DFT results

trigonal GeS2Se6Sn3 in P3m1, neutral V_Se center (site 6 of 6), 36-atom cell, chemical potentials of the pure elements
functional: LDA
remark: doubtful: it includes the strain energy of another functional's geometry
E_f: 0.28 eV